First-principles data

r²SCAN predicts that Pa3Al [No. 139] has a ΔHf of -0.1 eV atom⁻¹.
r²SCAN gives ordered Hf0.5Zr0.5 [No. 187] a ΔHf of 0.0 eV atom⁻¹.